First-principles data

* CoSnF4 [No. 2]: r2SCAN+U formation enthalpy -2.37 eV atom⁻¹
* Mg2Pd2Al [C2/c]: r²SCAN Pd 4d projected DOS at the Fermi level (states/eV per Pd atom) 0.13, Al 3p projected DOS at the Fermi level (states/eV per Al atom) 0.59
* TaW2Se2S4 [No. 156]: r2SCAN+rVV10 mass density 7.71 g/cm^3
* BaInBi4 [F-43m]: r2SCAN+rVV10 average Bader volume of Ba 30.4 Å3, average Bader volume of In 34.2 Å3, average Bader volume of Bi 35.6 Å3
* Ba5Ga2Se8 [Cmce]: r2SCAN+rVV10 bulk elastic modulus 37 GPa
* Ag4Bi2O5 [No. 52]: r2SCAN shifted to the HSE06 gap na(589 nm) 2.66, nb(589 nm) 2.59, refractive index at 589 nm for light polarized along c 2.58
* ScHfCo [No. 12]: r2SCAN with spin–orbit coupling magnetocrystalline anisotropy energy per unit volume 0.62 MJ/m³, magnetic anisotropy energy (MAE) 0.22 meV per magnetic atom
* Rb2CaBe2Se4 [C2/m]: r2SCAN+rVV10 average Bader volume of Rb 27.9 Å3, average Bader volume of Ca 13.3 Å3, average Bader volume of Be 2.6 Å3, average Bader volume of Se 38.3 Å3
* C16H14CdO7 [No. 2]: r2SCAN+rVV10 mean atomic volume 8.9 Å^3/atom
* Au4In3Sb3 [No. 156]: r²SCAN interband part of Im ε(ω) at a photon energy of 0.5 eV 157, interband part of Im ε(ω) at a photon energy of 0.75 eV 91, interband part of Im ε(ω) at a photon energy of 1 eV 65, interband part of Im ε(ω) at a photon energy of 1.25 eV 48, interband part of Im ε(ω) at a photon energy of 1.5 eV 38, interband part of Im ε(ω) at a photon energy of 2 eV 24
* Sc4HfPd5 [No. 123]: r²SCAN n(Sc 3d) per atom summed over filled states 1.7, scandium 3d band centre (filled states only, Fermi level at zero) -2.42 eV, n(Hf 5d) per atom summed over filled states 2.9, hafnium 5d band centre (filled states only, Fermi level at zero) -3.03 eV, n(Pd 4d) per atom summed over filled states 9.3, palladium 4d band centre (filled states only, Fermi level at zero) -3.81 eV
* V2FeCoP2 [No. 26]: r²SCAN maximum spin moment within an atomic sphere 1.02 μ_B, altermagnetic stabilisation energy, min E_other − min EAM -3.6 meV per magnetic atom
* Mg6NiBi2 [No. 189]: r²SCAN n(Ni 3d) per atom summed over filled states 9.2, nickel 3d band centre (filled states only, Fermi level at zero) -1.63 eV, n(Bi 6s) per atom summed over filled states 1.9, bismuth 6s band centre (filled states only, Fermi level at zero) -11.33 eV, n(Bi 6p) per atom summed over filled states 4.6, bismuth 6p band centre (filled states only, Fermi level at zero) -2.88 eV
* MgCo4O8 [No. 12]: r2SCAN+U average Bader volume of Mg 4.9 Å3, average Bader volume of Co 6.9 Å3, average Bader volume of O 12.3 Å3
* YMg4Pd15 [No. 123]: r²SCAN average Bader volume of Y 12.9 Å3, average Bader volume of Mg 5.4 Å3, average Bader volume of Pd 18.5 Å3
* K3Bi2InS6 [No. 12]: r2SCAN+rVV10 minimum In–S interatomic distance 2.68 angstrom, minimum Bi–S interatomic distance 2.83 angstrom, minimum K–S interatomic distance 3.12 angstrom